DFT results

At the PBEsol level, 4H-SiC in P63mc (started as P63mc (form 2)) shows an energy relative to the Imm2 structure of -659.1 meV/atom.
According to WC, Pb2HfTiO6 in R3m (remark: doubtful: it includes the strain energy of another functional's geometry) has an energy relative to the Imm2 structure of -0.24 meV/atom.
At the PBE level, magnesium metasilicate (MgSiO3) in Imm2, #44 (input geometry with Cm symmetry) shows an energy relative to the Imm2 structure of 0.00 meV/atom.
According to PET-OMAD-S (machine-learned potential), SnSi2 in P6/mmm, #191 has an energy relative to the Imm2 structure of 207.6 meV/atom.